In the lab, CaCl2 (Pnnm) shows a band gap of 10.5 eV (single crystal, XPS and quantum yield). hybrid DFT (HSE06) gives α-PbO2-type CaCl<sub>2</sub> a computed band-gap energy of 6.99 eV.

LAK predicts that the potassium sodium copper selenide KNaCu<sub>2</sub>Se<sub>2</sub> (space group #164) has a computed band-gap energy of 0.82 eV.

DFT-LDA predicts that CaAuZn2Sn (space group I4mm) has a computed band-gap energy of 0.00 eV.

hybrid DFT (HSE06) gives the ruthenium cobalt nickel silicide RuCo<sub>2</sub>NiSi<sub>8</sub> (space group #123) (+3% (001) biaxial strain) a computed band-gap energy of 0.00 eV.